Ru (No. 194), substitutional-interstitial Ni-O pair (Ni on the Ru site), separated by 2.83 Å, 3 host atoms adjacent to both, 4 Ru around O, 96-site supercell
functional: RPBE on rescaled r2SCAN geometries
remark: not checked against measurements; may not be converged with the k-mesh
binding energy (positive if they attract): 0.004 eV